Calculations on tetragonal SnPtRuSc [I-4m2, No. 119] with r²SCAN yield a resistivity at 300 K of 11.9 μΩ cm.
Calculations on rhombohedral AlGa2BP4 [R3m, No. 160] (on the lattice of Ga2AlBAs4) with HISS yield a calculated band gap of 1.70 eV.